Simulation summary

S (P3$_{1}$21, trigonal) was studied in PBE+SOC (remark: without LO-TO splitting), where its highest optical phonon frequency at Γ equals 488 cm⁻¹. Experimentally, S (orthorhombic (rhombic), Fddd) has a highest zone-centre phonon of 473 cm⁻¹ (polycrystal, 300 K, Raman-active Ag internal mode, Raman scattering).

Within r²SCAN+D4, BiSb3S3Te3 (R3m) is found to have an effective mass of electrons of 0.19 m0.

A two-dimensional structure of Ge$_{2}$PBr (+2% biaxial strain in its plane) was studied in HSEsol, where its ionization potential equals 5.86 eV.

LaHO$_{2}$ (P2$_{1}$/m, monoclinic) (-3% biaxial strain in the (001) plane) was studied in PBEsol, where its effective mass of electrons equals 0.56 m0.

AlYSc$_{2}$O$_{6}$ (P$\bar{6}$m2, hexagonal) was studied in SevenNet-0 (machine-learned potential), where its frequency of the lowest Γ-point optical mode (negative values denote imaginary frequencies) equals -157.3 cm⁻¹.

Within r2SCAN, TiZr$_{2}$SSe$_{5}$ (Cm, monoclinic) (at 2 GPa) (remark: doubtful: the gap is so narrow that the bands may be crossed or inverted) is found to have a calculated minimum vertical band gap of 0.320 eV.

Within PET-OMAD-S+D3(BJ) (machine-learned potential), ordered Na$_{0.5}$Li$_{0.5}$H (P4/mmm, tetragonal) (-1% biaxial strain in the (001) plane) is found to have an E(ε) − E(0) of 0.564 meV atom⁻¹ and a direction-averaged in-plane stress σ$_{ip}$ (positive for tension) of -0.896 GPa.

Within PBEsol, AlScO$_{3}$ (R3c, rhombohedral) (remark: without LO-TO splitting) is found to have a highest optical phonon frequency at Γ of 700 cm⁻¹.

W$_{2}$AlCuO$_{8}$ (P2, monoclinic) was studied in PBE, where its effective mass of electrons equals 2.06 m0.

Within PBE+D3(BJ), wurtzite ZnS (P6$_{3}$mc, hexagonal) is found to have a calculated bandgap of 2.16 eV. When ZnS (P63mc) is measured, the band gap is 3.91 eV (2H, 2 K, gap at Gamma).

GaYP$_{2}$ (P3m1, trigonal) (on the lattice of InGaP2) was studied in PBE0@PBE, where its calculated bandgap equals 2.00 eV.

Sn$_{2}$CdMgP$_{4}$ (I$\bar{4}$, tetragonal) was studied in HSE06@PBE, where its calculated bandgap equals 1.63 eV.

CdThSe$_{3}$ (Cmcm, orthorhombic) was studied in SevenNet-l3i5 (machine-learned potential), where its bulk modulus B equals 66 GPa.

WReS$_{2}$Se$_{2}$ (P$\bar{6}$m2, hexagonal) (+1% uniaxial strain along [1-100]) was studied in LDA (remark: doubtful: it includes the strain energy of another functional's geometry), where its E(ε) − E(0) equals 7.874 meV atom⁻¹.

Within PBEsol, ZnHg$_{2}$Te$_{3}$ (C2, monoclinic) (+0.5% uniaxial strain along [001]) is found to have a longest center-to-vertex distance in the Hg coordination polyhedron of 2.738 angstrom and an average lateral strain of -0.183 %.

GeZrO3 (Pm-3m) was studied in PBE (remark: without LO-TO splitting), where its highest optical phonon frequency at Γ equals 586 cm⁻¹.

Within PBEsol, ZrAl$_{2}$BaO$_{6}$ (Imm2, orthorhombic) is found to have a m$_{h}$* (harmonic average over directions) of 1.167 m0.

Hf3Nb3C2N4 (Cm) was studied in PET-OMat-S (machine-learned potential), where its average volume per atom equals 11.6 Å^3/atom.

A two-dimensional structure of ordered MoS$_{1.5}$Se$_{0.5}$ (-0.5% biaxial strain in its plane) was studied in revPBE, where its calculated minimum vertical band gap equals 1.787 eV.

W$_{2}$CaSrO$_{6}$ (P4/mmm, tetragonal) was studied in AM05, where its electronic density of states near the Fermi level (within about 0.2 eV) equals 0.307 states/eV per atom.

Within PBEsol, PbMgLi$_{2}$ (Fm$\bar{3}$m, cubic) is found to have an electronic density of states near the Fermi level (within about 0.2 eV) of 0.247 states/eV per atom and a mean Fermi speed of 8.533 10⁵ m/s.

Within PBE, TcO$_{3}$ (Pm$\bar{3}$m, cubic) (remark: doubtful) is found to have an average distance from each atom to its closest neighbor of 1.877 angstrom.

Within PBEsol, Sr$_{4}$As$_{2}$O (I4/mmm, tetragonal) is found to have an effective mass of electrons of 0.24 m0.

YNi (Pm-3m) was studied in PBE, where its formation energy equals -0.39 eV/atom.

Within PBEsol, SnGe$_{2}$O$_{6}$ (C2, monoclinic) (+2% biaxial strain in the (010) plane) is found to have an average volume per atom of 15.1 Å^3/atom.

Within PBEsol, WGe (P$\bar{6}$m2, hexagonal) is found to have a C13 of 205.3 GPa, a C33 of 367.2 GPa, a C44 of 203.0 GPa, a ν$_{VRH}$ of 0.285, a longitudinal sound speed in the polycrystalline material of 5.137 km s⁻¹ and a transverse sound velocity v$_{t}$ of the polycrystalline aggregate of 2.819 km s⁻¹.

Within PET-OMAD-S (machine-learned potential), GaInPAs (P3m1, trigonal) (-1.2% biaxial strain in the (0001) plane) is found to have an average volume per atom of 23.7 Å^3/atom.

ordered Hf$_{0.5}$Zr$_{0.5}$O$_{2}$ (P$\bar{4}$m2, tetragonal) was studied in LDA, where its calculated bandgap equals 4.16 eV.

CoNiSi (P63/mmc) (on the lattice of PdNiSi) was studied in PBEsol, where its net spin moment equals 0.11 μ_B/atom.

PdTh (Pnma, orthorhombic) (+1.5% biaxial strain in the (001) plane, other dimensions held) was studied in r2SCAN, where its calculated bandgap equals 0.00 eV.

Within PET-OMAD-S+D3(BJ) (machine-learned potential), Bi2O3 (Fd-3m) (+1% biaxial strain in the (111) plane) is found to have an E(ε) − E(0) of 0.902 meV atom⁻¹ and a direction-averaged in-plane stress σ$_{ip}$ (positive for tension) of 0.852 GPa.

Within PET-OMat-S (machine-learned potential), NaBa3N (P63/mmc) (-3% biaxial strain in the (10-10) plane, other dimensions held) is found to have an E(ε) − E(0) of 8.534 meV atom⁻¹ and a direction-averaged in-plane stress σ$_{ip}$ (positive for tension) of -1.080 GPa.